Calculated properties

Calculations on ordered LiSn0.5Ge0.5NO [Pc, no. 7] with PBE+D3 (remark: doubtful: it includes the strain energy of another functional's geometry) yield a ΔH_mix relative to LiSnNO (Pca21) and LiGeNO (Pca21) of 9.767 meV atom⁻¹.